Simulation summary

crystal & space group & system & method & shortest He-Sc distance [Å] & shortest He-Al distance [Å] & distance of He from the nearest ideal Al site (a vacated one) [Å] \\
\hline
ScAl & Pm-3m & He trapped at a vacancy of Al, He next to 8 Sc and 6 Al & DFT (r2SCAN) & 2.87 & 3.35 & 0.00 \\